With SOGGA, we obtain for Z-phase NbCrN (under biaxial strain of +1.6% in the (100) plane, other dimensions fixed) a density of states N(E) averaged over approximately E_F ± 0.2 eV of 0.382 states/eV per atom, a strain energy per atom of 11.39 meV atom⁻¹ and a mean in-plane stress σ_∥ (positive = tensile) of 10.48 GPa.

Calculations on TaMnPd6 in P-6m2 with HSEsol yield a density of states N(E) averaged over approximately E_F ± 0.2 eV of 0.237 states/eV per atom, a degree of spin polarisation around E_F of -2.87 % and a highest spin moment of any atom of 4.479 μB.